Simulation summary

hexagonal BeO(10-10)/cubic TiN(100) interface / r2SCAN+rVV10 (remark: this method missed its lab check) / high-frequency relative permittivity ε∞ of the film normal to the interface 2.95
P41212 SiO2(101) on monolayer MoSe2 / r2SCAN+rVV10 (remark: this method missed its lab check) / high-frequency relative permittivity ε∞ of the film normal to the interface 2.26
cubic La2Hf2O7(110)/fcc Rh(110) interface / r2SCAN+rVV10 (remark: this method missed its lab check) / high-frequency relative permittivity ε∞ of the film normal to the interface 4.33
cubic BaF2(111)/α-W(111) interface / r2SCAN+rVV10 (remark: this method missed its lab check) / high-frequency relative permittivity ε∞ of the film normal to the interface 2.30
zircon-type HfSiO4(101)/hexagonal Co(0001) interface / r2SCAN+rVV10 (remark: this method missed its lab check) / high-frequency relative permittivity ε∞ of the film normal to the interface 3.77
orthorhombic LaScO3(001)/cubic RuAl(110) interface / r2SCAN+rVV10 (remark: this method missed its lab check) / high-frequency relative permittivity ε∞ of the film normal to the interface 4.73
Fm-3m SrF2(110) on monolayer WSe2 / r2SCAN+rVV10 (remark: this method missed its lab check) / high-frequency relative permittivity ε∞ of the film normal to the interface 2.18
ferroelectric orthorhombic HfO2(100)/orthorhombic NiSi(001) interface / r2SCAN+rVV10 (remark: this method missed its lab check) / high-frequency relative permittivity ε∞ of the film normal to the interface 4.63
tetragonal HfO2(101)/fcc Pd(111) interface / r2SCAN+rVV10 (remark: this method missed its lab check) / high-frequency relative permittivity ε∞ of the film normal to the interface 4.77
P63mc AlN(11-20) on P4/mmm TiAl(101) / r2SCAN+rVV10 (remark: this method missed its lab check) / high-frequency relative permittivity ε∞ of the film normal to the interface 4.20
cubic HfO2(111) (distorted by relaxation)/hexagonal Co(0001) interface / r2SCAN+rVV10 (remark: this method missed its lab check) / high-frequency relative permittivity ε∞ of the film normal to the interface 4.81
Si3N4/Si(111) interface, slab 3 of 3 / r2SCAN+rVV10 (remark: not checked against measurements) / high-frequency relative permittivity ε∞ of the film normal to the interface 3.99
trigonal Mg(OH)2(0001)/rutile IrO2(101) interface / r2SCAN+rVV10 (remark: this method missed its lab check) / high-frequency relative permittivity ε∞ of the film normal to the interface 2.56
cubic BN(110)/α-W(110) interface / r2SCAN+rVV10 (remark: this method missed its lab check) / high-frequency relative permittivity ε∞ of the film normal to the interface 4.47
I41/amd HfSiO4(110) on Pm-3m RuAl(100) / r2SCAN+rVV10 (remark: this method missed its lab check) / high-frequency relative permittivity ε∞ of the film normal to the interface 3.67
orthorhombic Si2CN4(100)/fcc Pt(111) interface / r2SCAN+rVV10 (remark: this method missed its lab check) / high-frequency relative permittivity ε∞ of the film normal to the interface 2.89
cubic ZrO2(110) (distorted by relaxation)/cubic RuAl(110) interface / r2SCAN+rVV10 (remark: this method missed its lab check) / high-frequency relative permittivity ε∞ of the film normal to the interface 5.11
orthorhombic YAlO3(001)/fluorite-type NiSi2(110) interface / r2SCAN+rVV10 (remark: this method missed its lab check) / high-frequency relative permittivity ε∞ of the film normal to the interface 3.94
amorphous SiO2 on Si(111), slab 3 of 3 / r2SCAN+rVV10 (remark: not checked against measurements) / high-frequency relative permittivity ε∞ of the film normal to the interface 2.36
orthorhombic AlGaN2(010)/orthorhombic NiSi(011) interface / r2SCAN+rVV10 (remark: this method missed its lab check) / high-frequency relative permittivity ε∞ of the film normal to the interface 4.75
rhombohedral YOF(0001)/graphene interface / r2SCAN+rVV10 (remark: this method missed its lab check) / high-frequency relative permittivity ε∞ of the film normal to the interface 3.11
cubic ZrO2(110) (distorted by relaxation)/cubic Fe(110) interface / r2SCAN+rVV10 (remark: this method missed its lab check) / high-frequency relative permittivity ε∞ of the film normal to the interface 5.02
P3121 GeO2(10-10) on monolayer WS2 / r2SCAN+rVV10 (remark: this method missed its lab check) / high-frequency relative permittivity ε∞ of the film normal to the interface 2.99
tetragonal LaOF(101)/1L-MoTe2 interface / r2SCAN+rVV10 (remark: this method missed its lab check) / high-frequency relative permittivity ε∞ of the film normal to the interface 3.41